Simulation summary

Calculations on Nb in place of one Co atom 3.8 Å below the Co/Si-terminated CoSi2(110) surface with rev-vdW-DF2 (remark: metastable, as the impurity lies lower away from the site) yield a height of the niobium atom over the uppermost atoms of the pristine surface of -3.19 angstrom, a distance of Nb from the ideal lattice position of 0.60 angstrom, a nearest-neighbor Nb–Si distance of 2.52 angstrom, a Bader charge on Nb of 0.67 e and a max. host atom displacement of 0.84 angstrom.